First-principles data

1. the gas-phase dissociative ionization e⁻ + NbCl5(NCMe) → NbCl4(NCMe) + Cl⁺ + 2 e⁻, NCMe: acetonitrile: PBE0-D3(BJ)//ωB97X-D3(BJ) (remark: not checked against measurements) 0 K thermochemical limit for the reaction 15.81 eV
2. the gas-phase dissociative ionization e⁻ + W(CO)4(NMe3) → W(CO)3(NMe3)⁺ + CO + 2 e⁻: ωB97M-V//ωB97X-D3(BJ) (remark: not checked against measurements; far from the other functionals) 0 K thermochemical limit for the reaction 8.26 eV